We ran GGA-PBE on Cu substituting for Pd in PdNiAuAg (Cm) (16.7% Cu) and found that its total spin magnetic moment of the cell is 2.105 μ_B and its maximum local spin moment is 0.425 μ_B.

We ran GGA-PBEsol on Mn_{Al} in AlTlS2 (P63/mmc, no. 194) (sublattice concentration 1/8) (remark: doubtful: the moment doesn't fit the electron count, so bands are partly filled on this k-mesh) and found that its total spin magnetic moment of the cell is 3.807 μ_B and its maximum local spin moment is 3.354 μ_B.